When hexagonal La3Co11Si4 (P-62m, hexagonal) is calculated with DFT-PBE, the largest atomic moment is 1.59 μB, the magnetisation is 0.32 T, the size of the spin polarisation at Fermi level is 53 % and the lead of parallel spins over the best other order is 15 meV per magnetic atom.